Calculated properties

Compound, Symmetry, System, Method, Remark, Result
clean TiN(100) slab, -, "C atom (in C2H6ClSi; bonded to 3 H and Si; one of 2 alike) of reacted SiMe2Cl2 (split into C2H6ClSi (on Ti) and Cl (on Ti)), areal coverage of 0.86 per square nanometer", r2SCAN ΔSCF on r2SCAN+rVV10 geometries, not checked against measurements; other products may be lower; the hole is probably overscreened in this small cell, "core-level C 1s binding-energy shift (relative to C bonded to 3 H and Si in gaseous SiMe2Cl2, after adding the adsorbate-free surface's work function) -3.45 eV; final-state (screening) part of the C 1s shift (relative to C bonded to 3 H and Si in gaseous SiMe2Cl2, after adding the adsorbate-free surface's work function) -1.79 eV"
Zr–O bond cleavage by HCl in the zirconium silicate cluster model ZrF3-OSi(OH)3 in aqueous solution, -, "3 additional explicit water molecules, 1 M preassociated etchant, incoming ligand binds to the metal first", ωB97M-V/C-PCM//B3LYP-D4, "this method missed its lab check; in ωB97M-V/SMD it lies below a neighboring minimum, so is no barrier from that side; includes the metal's uptake of water; the metal may hold too few waters; forms with a further bridge, which can be much lower, were left out", free energy of the hydrogen-transfer transition state TS2 with respect to the isolated reactants at 25 °C -94.2 kJ/mol
gas-phase abstraction Rh(EtCp)(chd) + CH3 → Rh(cyclo[C(CH2CH2)CHCHCHCH])(chd) + CH4, -, "chd: 1,3-cyclohexadiene", transition-state theory with Eckart tunneling on ωB97M-V//ωB97X-D3(BJ), not checked against measurements, common logarithm of the high-pressure limiting rate coefficient in cm³ molecule⁻¹ s⁻¹ at 100 °C -20.3; common logarithm of the high-pressure limiting rate coefficient in cm³ molecule⁻¹ s⁻¹ at 200 °C -19.1; common logarithm of the high-pressure limiting rate coefficient in cm³ molecule⁻¹ s⁻¹ at 300 °C -18.2; common logarithm of the high-pressure limiting rate coefficient in cm³ molecule⁻¹ s⁻¹ at 400 °C -17.5
amorphous indium gallium oxide with an atomic In:Ga ratio of 1:2, -, "In atom (bonded to 6 O at 2.02 to 2.43 Å), pristine, quenched model 3", LAK on r2SCAN geometries, "such values missed their lab check, which had only other elements; a learned potential made the glass", ¹¹⁵In quadrupolar coupling constant C_Q -225 MHz
interstitial C near the interface of nitrided SiO2 on the polar faces of 4H-SiC, -, "0.4 Å into the 4H-SiC from interface 1, the Si face, (0001), of 4H-SiC against nitrided SiO2, bonded to 4 Si at charge +2, bonded to 4 Si at charge -2", TASK, one site in one model; the defect moves or rebonds away from this site; the same calculation in HSE06 missed its lab check, "effective correlation energy U (negative for negative-U behavior), charge state 0 0.98 eV; effective correlation energy U (negative for negative-U behavior), charge state -1 0.47 eV"
amorphous In-Ga-Zn oxide (In:Ga:Zn = 1:4:1), -, "O atom (bonded to 3 Ga; 3.89 Å from the defect) at interstitial H (charge +1; as a hydroxyl; nearest metals Ga at 2.4 Å, Ga at 2.4 Å, Ga at 2.8 Å, Zn at 2.9 Å and Ga at 3.0 Å)", HSE06 on r2SCAN geometries, such values missed their lab check; a learned potential made the glass, oxygen-17 quadrupolar coupling C_Q 5.99 MHz
amorphous indium zinc oxide with an atomic In:Zn ratio of 1:2, -, "O atom (bonded to 2 In and 2 Zn; 3.35 Å from the defect) at interstitial H (charge +1; as a hydroxyl; nearest metals Zn at 2.3 Å, Zn at 2.4 Å, Zn at 2.6 Å, Zn at 2.6 Å and Zn at 2.6 Å)", HSE06 on r2SCAN geometries, such values missed their lab check; a learned potential made the glass, oxygen-17 quadrupolar coupling C_Q 2.56 MHz
one Zr dopant at a first-layer Al lattice site of the Al(111) slab, -, -, rev-vdW-DF2, this method missed its lab check on pure metals, substitution energy of Zr for Al relative to bulk Zr and bulk Al -0.84 eV; energy change on moving the impurity to this site from an equivalent site 4.7 Å below the surface 0.55 eV
reactant adduct in the vapor-phase protolysis step Ga(C2H5)2(CH3O) + CH3OH → Ga(C2H5)(CH3O)2 + C2H6, -, multiplicity = 1, PW6B95-D3(BJ)//ωB97X-D3(BJ), not checked against measurements, 298 K enthalpy referenced to the isolated reactants -55.2 kJ/mol
reaction Si3H8* → SiH3SiH2* + SiH3* on Si-terminated IrSi(011) (axes b < a < c) precovered with 5.1 F per nm², -, periodic surface cell of 1.57 square nanometres, harmonic transition-state theory on r2SCAN+rVV10//rev-vdW-DF2, "the same calculation in rev-vdW-DF2 missed its lab check on clean surfaces' barriers; the surface itself rearranges; any barrier to entering the layer is left out; only an estimate, as no saddle converged; further bonds break past the saddle", "base-10 logarithm of the reaction probability per incident gas molecule at 300 °C, if not blocked by the layer 0.0"
gaseous ZnMe(CH2Ph), -, name: (benzyl)(methyl)zinc, G0W0@ωB97X-D3(BJ)//ωB97X-D3(BJ), -, "electron binding energy of occupied level 1, numbered downward from the highest with degenerate levels taken together 8.0 eV"
self-standing TiO2(010) film of 6 cationic layers derived from the bulk brookite structure, -, "indexed with a = 9.2 Å, b = 5.4 Å, c = 5.1 Å, coverage of 2 HF per 47 Å² on each surface", r2SCAN+rVV10, not checked against measurements, "surface formation energy (mean of both faces, relative to the crystal and free HF at 0 K) 0.2 J m⁻²; integral adsorption energy per HF, starting from the uncovered film (negative for exothermic uptake) -1.648 eV"
sphalerite ZnTe, -, "Pb(Zn) center, best-case growth conditions for incorporation, μ_Pb = -0.97 eV and μ_Zn = -1.07 eV with the elemental standard states as zero", r2SCAN+rVV10 with HSE06 band edges, not checked against measurements, charge-state +2 formation energy (E_F at the VB maximum) 0.72 eV; charge-state +1 formation energy (E_F at the VB maximum) 0.82 eV; charge-state 0 formation energy (E_F at the VB maximum) 1.50 eV; charge-state -1 formation energy (E_F at the VB maximum) 4.04 eV; charge-state -2 formation energy (E_F at the VB maximum) 6.48 eV; defect formation energy at mid-gap 1.50 eV
GaN, P63mc, "recoiling N atom, wurtzite structure, bonded to 4 Ga, 192-atom cell at 0 K, kicked along [-0.37 1 -0.63 0.32], 20° from pointing at a bonded neighbour, on a line that passes 0.7 Å from the Ga atom 1.8 Å ahead", r2SCAN molecular dynamics, not checked against measurements; may depend on the k-points and the cell's size; from the kinematics of one head-on collision with a free atom, threshold Xe ion energy for any lasting displacement damage 81.5 eV; minimum electron kinetic energy to reach the recoil threshold for any residual lattice damage 157 keV
NiSi2, Fm-3m, Fe migration by the interstitial mechanism, optB86b-vdW on r2SCAN geometries, not checked against measurements, "migration energy for three-dimensional diffusion 3.43 eV; transition-state solution energy of Fe, highest saddle, vs. elemental bulk Fe 3.53 eV; energy of the true interstitial relative to the lowest-energy configuration, in which it occupies a host site 0.29 eV; migration barrier for purely interstitial diffusion, without occupying a host lattice site 3.60 eV"
polar orthorhombic (Pca21) ZrO2, -, "(011) film at +3% biaxial strain, uniform polarization reversal with the polar and spacer layers swapping roles", HSE06 on r2SCAN+rVV10 geometries, not checked against measurements, ferroelectric switching barrier 36.7 meV per formula unit
cubic BAs, F-43m, "As on B's site, net spin 0 μB at charge +2 and 1 μB at charge +1", DD-r2SCAN, such values missed their lab check, "E_rel (q = +2, from the q = +1 geometry) 0.08 eV; Huang–Rhys factor for lattice relaxation after the charge-state change +1 → +2, evaluated in charge state +2 2.4; ħω_eff, charge state q = +2, along the +2/+1 configuration coordinate 33 meV; E_rel (q = +1, from the q = +2 geometry) 0.08 eV; Huang–Rhys factor for lattice relaxation after the charge-state change +2 → +1, evaluated in charge state +1 2.4; ħω_eff, charge state q = +1, along the +2/+1 configuration coordinate 32 meV"
"GaAlAs2:Zn (P-4m2, 12.5% of Ga sites, [Zn] = 1.4×10²¹ cm⁻³)", -, "ordered-alloy model without spin-orbit coupling, periodic arrangement of neutral dopant atoms, undoped bulk r2SCAN cell dimensions", LAK on r2SCAN geometries, not checked against measurements, "Γ-valley energy relative to the conduction band minimum in the undoped host 0.142 eV; change in Γ-valley energy upon doping, measured from the conduction band edge 0.001 eV; Γ→M conduction valley energy at fraction 0.94 relative to the conduction band edge (undoped host) 0.247 eV; doping-induced change in the energy of the electron valley at 0.94 along the Γ→M line above the conduction band edge -0.043 eV"
zinc-blende GaP, F-43m, "Pt on Ga's site, charge -2, spin 1/2, about Cs symmetry", DD-PBE0 on HSE06 geometries, -, total gallium spin population 0.15 electrons; total phosphorus spin population 0.47 electrons; total platinum spin population 0.38 electrons
MgCp2 adsorbed on bare GaAs(110), -, "molecular adsorbate, areal density 0.74 nm⁻²", ωB97M-V//r2SCAN+rVV10, "the same calculation in r2SCAN+rVV10 missed its lab check; partly dissociated, with a bond stretched by over 18%", adsorption energy (negative if bound) -1.09 eV
clean a-Al2O3 slab, -, "Cl atom (bonded to Ti; Cl-Ti 2.24 Å) of intact adsorbed TiCl4, areal coverage of 0.90 per square nanometer", PBEsol ΔSCF on r2SCAN+rVV10 geometries, "its lab check passed, but had no case like this; one small patch, and a learned potential made the glass; at best metastable, as a reacted form is lower", "Cl 2p3/2 binding energy (referenced to the vacuum level of the adsorbate-free surface, calibrated to one measured line) 204.72 eV"
parallel bilayer of Bi2Te3 in AbCaB CaBcA stacking, -, "stacking listed bottom to top, anions in uppercase", optB86b-vdW, not checked against measurements; sensitive to the choice of valence shells, interlayer spacing d (between the facing atomic planes) 2.753 Å
ZnF2(110) surface, -, "ligand transfer F* + BBr3 → Br* + BFBr2, which hands Br to a top Zn atom (originally bonded to 5 F), in-plane supercell area: 1.65 nm2", transition-state theory on ωB97M-V//r2SCAN+rVV10, r2SCAN+rVV10 missed its lab check on barriers; a higher saddle may lie on the way; a lower path may exist; the products lie above the transition state, "log10 of the surface reaction rate constant in s⁻¹ at 150 °C, from the adsorbed state 9.4; log10 of the surface reaction rate constant in s⁻¹ at 250 °C, from the adsorbed state 10.2; log10 of the surface reaction rate constant in s⁻¹ at 350 °C, from the adsorbed state 10.7"
ordered Hf0.5Zr0.5O2, "P-1, triclinic", "Co(Zr) center, alloy with an ordered atomic arrangement", DD-RSH-CAM, this method missed its lab check on levels, "zero-phonon transition energy for electron capture by the q = -1 defect 3.77 eV; Franck-Condon shift d_FC for capture of an electron by a center of charge -1 1.27 eV; avg. phonon energy (e⁻ capture at q = -1) 73 meV; lower bound on the electron–phonon coupling strength (Huang–Rhys S) for electron capture at defect charge -1 17.3; classical energy barrier to non-radiative electron capture by the defect in charge state -1 1.23 eV; E_em (radiative e⁻ capture, initial charge -1) 2.50 eV"